DFT results

compound  case  functional  remark  spin-spin dipolar zero-field splitting parameter D [MHz]  magnitude of the zero-field splitting parameter E (spin-spin contribution only) [MHz]
4H-SiC  Al replacing Si adjacent to Mg replacing Si (Al(Si)–Mg(Si)), 4H structure, defect charge -1, electron spin 1, one hexagonal and one quasicubic Si lattice site, nearly Cs-symmetric  HSE  such values missed their lab check; not corrected for spin contamination  1868  457